[r2SCAN+U] triclinic La₂NiInO₆ (lanthanum nickel indium oxide) in P-1 (remark: the magnetic order is undecided): highest magnetic moment on any atom = 1.21 Bohr magnetons, magnetization = 0.09 T, energy by which FM order is favored over the best competing order = 0.0 meV per magnetic atom
[r²SCAN] orthorhombic Co₅AlSi₂ (cobalt aluminum silicide) in Immm: highest magnetic moment on any atom = 1.79 Bohr magnetons, magnetization = 0.78 T, absolute spin polarisation at the Fermi level = 23 %, energy by which FM order is favored over the best competing order = 30 meV per magnetic atom
[r2SCAN+rVV10] orthorhombic CrP₂N₅ in Imm2: highest magnetic moment on any atom = 0.87 Bohr magnetons, magnetization = 0.00 T, energy by which FM order is favored over the best competing order = -114 meV per magnetic atom
[r²SCAN] orthorhombic Ti-Mn-In-Ga compound Ti₄MnIn₂Ga in Pmmm: highest magnetic moment on any atom = 3.63 Bohr magnetons, magnetization = 0.00 T, absolute spin polarisation at the Fermi level = 0.00 %, energy by which FM order is favored over the best competing order = -21 meV per magnetic atom
[r²SCAN] tetragonal Y-Fe-Al compound YFe₈Al₄ in I4/mmm: highest magnetic moment on any atom = 2.84 Bohr magnetons, magnetization = 1.21 T, absolute spin polarisation at the Fermi level = 26 %, energy by which FM order is favored over the best competing order = 84 meV per magnetic atom
[r2SCAN+rVV10] orthorhombic NbMoMn₃P₅ (niobium molybdenum manganese phosphide) in Pmn2₁ (remark: the magnetic order is undecided): highest magnetic moment on any atom = 2.79 Bohr magnetons, magnetization = 0.23 T, absolute spin polarisation at the Fermi level = 1 %, energy by which FM order is favored over the best competing order = -1 meV per magnetic atom
[r²SCAN] Cr3WN4 in P-6m2: highest magnetic moment on any atom = 1.97 Bohr magnetons, magnetization = 0.00 T, absolute spin polarisation at the Fermi level = 0.00 %, energy by which FM order is favored over the best competing order = -111 meV per magnetic atom
[r²SCAN] cubic Ir-Fe-Al compound Ir₂FeAl in Fm-3m: highest magnetic moment on any atom = 3.42 Bohr magnetons, magnetization = 0.98 T, absolute spin polarisation at the Fermi level = 72 %, energy by which FM order is favored over the best competing order = 91 meV per magnetic atom
[r2SCAN+rVV10] monoclinic Co₂Zn₃Sb₄ (cobalt zinc antimonide) in C2/m: highest magnetic moment on any atom = 1.38 Bohr magnetons, magnetization = 0.00 T, absolute spin polarisation at the Fermi level = 0.00 %, energy by which FM order is favored over the best competing order = -16 meV per magnetic atom
[r2SCAN+rVV10] triclinic CrAlCoBSe₆ in P-1: highest magnetic moment on any atom = 2.83 Bohr magnetons, magnetization = 0.00 T, energy by which FM order is favored over the best competing order = -6 meV per magnetic atom
[r²SCAN] orthorhombic Sr₄CuO₅ (strontium copper oxide) in Cmcm: highest magnetic moment on any atom = 0.51 Bohr magnetons, magnetization = 0.00 T
[r2SCAN+rVV10] orthorhombic BeNiHfS₄ (beryllium nickel hafnium sulfide) in Pnma: highest magnetic moment on any atom = 1.41 Bohr magnetons, magnetization = 0.00 T, energy by which FM order is favored over the best competing order = -6 meV per magnetic atom